Computed values

We ran DFT-r2SCAN on the recoil ejection of F from the surface of H/Si(100)-(2×1) (1 H per dimer atom) + HF (1.7 nm⁻²) (F atom 0.13 Å below the topmost atom, with 1 F-Si bond to the surface, recoil along the outward surface normal, 1.18 nm² cell, 0 K) (remark: this method missed its lab check on differences between elements' cohesive energies) and found that its neutral F removal energy at frozen geometry is 6.28 eV.
When the recoil ejection of Ge from the surface of bare Si0.5Ge0.5(100), with buckled dimers (p(2×2)) (kick 25° from the outward normal at a random open azimuth to the Ge atom, which has 2 Ge-Ge and 1 Ge-Si bonds to the surface and is outermost, 1.22 nm² cell at 0 K) is calculated with DFT-r2SCAN (remark: not checked against measurements), the neutral Ge removal energy at frozen geometry is 5.47 eV.
When the recoil ejection of NH from the surface of (0001)-oriented beta-Si3N4 with 6.0 NH2 plus 6.0 NH per nm² of surface (outward momentum normal to the surface imparted to the entire NH moiety, attached via 2 N–Si bonds with its N lying 2.35 Å beneath the topmost atom, 1.50 nm² simulation cell, 0 K) is calculated with HSE06 on r²SCAN geometries (remark: not checked against measurements), the unrelaxed removal energy of neutral NH (all atoms fixed) is 7.38 eV.
When the recoil ejection of Cl from the surface of initially bare TiN(100), then modified (added Cl: 1.4 per nm²) (kick along the outward normal to the Cl atom, which has 1 Cl-Ti bond to the surface and is outermost, 0.71 nm² cell at 0 K) is calculated with DFT-r2SCAN (remark: not checked against measurements), the neutral Cl removal energy at frozen geometry is 4.53 eV.
When the recoil ejection of H from the surface of α-quartz SiO2(0001) with 9.7 geminal silanols per nm² (outward normal impulse on an outermost hydrogen atom bound to 1 surface oxygen atom, 1.44 nm² simulation cell at 0 K) is calculated with r²SCAN+rVV10 on r²SCAN geometries (remark: not checked against measurements), the neutral H removal energy at frozen geometry is 5.74 eV.